DFT results

When MgSiN2 (P3m1) is calculated with RPBE, the E_form is -0.8 eV atom⁻¹.